Formula	Symmetry	System	Functional	Lowest zone-center optical phonon frequency (negative if imaginary) [cm-1]
orthorhombic AuCs2As	Cmcm	at 6 GPa	DFT-r2SCAN	47.48